Computed values

Formula; Symmetry; Case; Functional; Remark; Result
TiSi₂; Fddd, orthorhombic; Zn randomly substituted for Si, 11.9 per 100 lattice sites, or 18% of the Si sites, atoms at rest, averaged over directions; r2SCAN + Kubo-Greenwood on PBEsol geometries; -; "residual resistivity 64.8 μΩ cm; residual resistivity per defect concentration 5.4 μΩ cm per % of sites"
Ru; P6₃/mmc, hexagonal; Al_Ru + N_i defect complex, 96-site supercell, 3.36 Å apart, sharing 3 host neighbours, N beside 6 Ru; DFT (r2SCAN); -; "change in the relaxation volume on pairing -0.3 Å³; largest displacement of a host atom 0.12 Å; Bader charge of Al 2.01 e; shortest Al-Ru distance 2.63 Å; displacement of Al off the lattice site 0.06 Å; Bader charge of N -1.09 e"
the gas-phase ligand exchange MoO2Cl2 + BBr3 → MoO2BrCl + BBr2Cl; -; -; PBE0-D3(BJ)//ωB97X-D3(BJ); not checked against measurements; reaction enthalpy at 298 K -15.9 kJ/mol
pre-reaction complex in the gas-phase reaction of WCl₅ with cyclo[OSiH₂OSiH₂OSiH₂OSiH₂] to give W(OSiH₂OSiH₂OSiH₂OSiH₂Cl)Cl₄; -; "doublet; second reactant: a molecular model of a siloxane ring of four Si; surface modeled: silica"; PW6B95-D3(BJ)//ωB97X-D3(BJ); "not checked against measurements; strong spin-orbit coupling is left out"; enthalpy at 298 K relative to the separated reactants -53.3 kJ/mol
a Si vacancy near the interface of SiO2 on Si0.75Ge0.25(110) strained to Si; -; 6.5 Å into the Si0.75Ge0.25 from interface 2, at a site bonded to 2 Ge + 2 Si; TASK; "one site in one model; one charge is only metastable; the same calculation in HSE06 missed its lab check"; "transition level above valence band of Si0.75Ge0.25 (+2/+1) -0.59 eV; transition level above valence band of Si0.75Ge0.25 (+1/0) -0.43 eV"
a-In-Zn-O (cation ratio In:Zn = 1:2); -; O atom (bonded to 4 Zn at 1.92 to 2.04 Å), defect-free, quenched sample 6; HSE06 on r2SCAN geometries; "such values missed their lab check; a learned potential made the glass"; quadrupole coupling C_Q of ¹⁷O 4.83 MHz
ZnO; -; B replacing O; DFT (r2SCAN); -; "distance from the B atom to its nearest neighbour, O (charge +5) 1.40 Å; displacement of the B atom from the lattice site (charge +5) 3.08 Å; displacement of the B atom from the lattice site (charge +3) 3.11 Å"
monoclinic HfO2; P21/c; F on O's site next to Sc on Hf's site, in its lowest form at each charge; HSEsol; not checked against measurements; "relaxation volume (charge -1, Fermi level at the valence band top) 4.3 Å³; relaxation volume (charge -1, Fermi level at the conduction band bottom) 2.5 Å³"
HCOOH* → HCOO* + H* on Rh(211) precovered with 2.8 CH₂CHCH₂/nm²; -; 1.07 nm² cell; harmonic transition-state theory on optB88-vdW//rev-vdW-DF2; the same calculation in rev-vdW-DF2 missed its lab check on clean surfaces' barriers; "log10 of the forward rate constant in s⁻¹ (200 °C) 11.9; log10 of the forward rate constant in s⁻¹ (300 °C) 12.1; log10 of the forward rate constant in s⁻¹ (400 °C) 12.3; log10 of the backward rate constant in s⁻¹ (300 °C, per site at unit coverages) 5.1"
vitreous Y₂O₃; -; one triplet O2 molecule, at one cell's bottleneck, centred 1.78 Å from the nearest atom of the undisturbed glass, closest contact O to O 2.12 Å; r2SCAN on r2SCAN+rVV10 geometries; "not checked against measurements; a learned potential made the glass; bonds of the glass change; the search can miss sites where the gas takes an electron or reacts; for the intact gas, which may also react with the glass; the gas reacts beyond the saddle; the gas is partly an ion, which semilocal DFT favours; some of the gas's spin passes to the glass; a lower path may be missing; counted from a lower form of the glass; the top is approximate, as no saddle converged"; barrier to diffusion (highest point of the easiest path through the glass, relative to the lowest site) 2.83 eV
Co diffusion along the Σ11 (113)[1-10] symmetric tilt grain boundary in fcc Ir; -; -; DFT (PBEsol); the same calculation in r2SCAN missed its lab check; segregation energy from its most stable site in bulk Ir (negative if bound) -0.11 eV
bare TiN (100) substrate; -; C atom (bonded to H, 2 C and Co) of intact adsorbed CoCp(CO)2, coverage 0.86 per nm²; r2SCAN ΔSCF on r2SCAN+rVV10 geometries; "its lab check passed, but had no case like this; partly dissociated, with a bond stretched by over 18%"; core-level C 1s binding energy (from the Fermi level, calibrated to one measured line) 284.49 eV
rutile SnO₂; -; Al–Al complex (Al_Sn–Al_Sn), charge 0, spin 1, about C1 symmetry, nucleus: Al with 6 O at 1.84 to 2.12 Å, part of the defect, 2.12 Å from the atom with the most spin; r2SCAN on HSE06 geometries; the isotropic part lacks core polarization; "isotropic ²⁷Al hyperfine coupling a -13.2 MHz; axial ²⁷Al hyperfine coupling b (A∥ = a + 2b) -0.31 MHz"
Si-Si bond-breaking attack of NH₂O⁻(aq) on the SiH₂F-SiH₃ cluster model of silicon; -; 3 further explicit waters, etchant at 1 mol/L, associative path; PBE0-D3(BJ)/SMD//B3LYP-D4; this method missed its lab check; "Gibbs energy of the reactant complex relative to the separated reactants (25 °C) 24.7 kJ/mol; Gibbs energy of the first intermediate relative to the separated reactants (adduct, 25 °C) -19.6 kJ/mol; Gibbs energy of the second transition state relative to the separated reactants (Si-O forms, 25 °C) 18.6 kJ/mol; Gibbs energy of the second intermediate relative to the separated reactants (adduct, 25 °C) 8.4 kJ/mol; Gibbs energy of the third transition state relative to the separated reactants (Si-Si breaks, 25 °C) 19.2 kJ/mol; Gibbs energy of the third intermediate relative to the separated reactants (with the bond broken and a new group on the center, 25 °C) -22.0 kJ/mol"
gas-phase oxidative addition Ru(Me-amd)2(CO) + CH3CH2I → Ru(Me-amd)2(C2H5)I(CO); -; Me-amd: N,N'-dimethylacetamidinate; ωB97M-V//ωB97X-D3(BJ); -; "Eckart tunneling factor at the highest transition state (100 °C) 1.1; Eckart tunneling factor at the highest transition state (200 °C) 1; Eckart tunneling factor at the highest transition state (300 °C) 1; Eckart tunneling factor at the highest transition state (400 °C) 1"
bare (111)-oriented palladium surface; -; ordered monolayer of the amine C12H27N (R-NH2 → RNH2*, R = dodecyl); optB88-vdW on rev-vdW-DF2 geometries; "not checked against measurements; r2SCAN+rVV10's magnetism here may be an artefact; a small difference, which magnifies errors"; "reaction energy per added molecule (on going from 3.81 to 4.36 per nm², negative if favourable) -1.3 eV; reaction energy per added molecule (on going from 4.36 to 5.09 per nm², negative if favourable) -1.5 eV"